Calculated properties

Within PET-OMat-S (machine-learned potential), In<sub>3</sub>Fe in No. 136 is found to have a bulk modulus of 76 GPa.
Sc<sub>6</sub>S<sub>5</sub> in No. 12 was studied in PBEsol, where its bulk modulus equals 97 GPa.
CdCuCsS<sub>2</sub> in No. 67 was studied in r2SCAN, where its bulk modulus equals 23 GPa.
Ag<sub>3</sub>Cu<sub>2</sub>Rh<sub>4</sub> in No. 71 was studied in PET-OMAD-S (machine-learned potential), where its bulk modulus equals 179 GPa.